Simulation summary

AlAs4B3 (space group P-43m, No. 215), under biaxial strain of -1.5% in the (001) plane; rSCAN; hole conductivity effective mass (directional harmonic mean) 0.216 m0
ordered ZnS0.2Se0.4Te0.4 (space group Imm2, No. 44); DFT (LDA); hole conductivity effective mass (directional harmonic mean) 0.208 m0
GeSi2N4 (space group Pm), -1.6% biaxial strain in the (100) plane; DFT-PBE (remark: doubtful); hole conductivity effective mass (directional harmonic mean) 9.060 m0; E_strain 7.983 meV/atom
ordered Sc0.5In0.5N (space group Cm, No. 8); BLYP; hole conductivity effective mass (directional harmonic mean) 0.696 m0
alpha-O5V2 (space group Pmmn, No. 59), under biaxial strain of +1.5% in the (100) plane; DFT-r2SCAN; hole conductivity effective mass (directional harmonic mean) 2.921 m0; E_strain 1.758 meV/atom; average in-plane stress (σxx + σyy)/2 (tensile > 0) 1.773 GPa
Ge3Si3N8 (space group C2), +2.4% uniaxial strain along [001], other dimensions held; GLLB-SC (remark: doubtful); hole conductivity effective mass (directional harmonic mean) 1.450 m0
ordered Sn0.75Si0.25O2 (space group Pmmm, No. 47), under biaxial strain of +1% in the (010) plane; r2SCAN+rVV10; hole conductivity effective mass (directional harmonic mean) 1.986 m0
ordered Sn0.5Ge0.5C (space group Cm, No. 8), under biaxial strain of -0.5% in the (001) plane; TASK; hole conductivity effective mass (directional harmonic mean) 0.351 m0
ordered WS0.75Se1.25 (space group Cm, No. 8); DFT (LDA); hole conductivity effective mass (directional harmonic mean) 0.735 m0
alpha-B (space group R-3m, No. 166), (10-10) plane strained biaxially by -2.4%, remaining dimensions unchanged; DFT-PBEsol; hole conductivity effective mass (directional harmonic mean) 0.267 m0; E_strain 16.33 meV/atom; average in-plane stress (σxx + σyy)/2 (tensile > 0) -15.87 GPa; vs experimental value: unstrained B (β-rhombohedral, R-3m): hole mass = 1.8 m_e
ordered YIn0.5Ga0.5O3 (space group P-6m2, No. 187), +2% uniaxial deformation along [11-20]; DFT-PBEsol; hole conductivity effective mass (directional harmonic mean) 1.136 m0; E_strain 2.422 meV/atom; uniaxial tensile stress (negative in compression) 2.930 GPa
FeOCl-type BrNTi, under biaxial strain of +0.75% in the (001) plane; PBE+D3(BJ) (remark: doubtful); hole conductivity effective mass (directional harmonic mean) 0.274 m0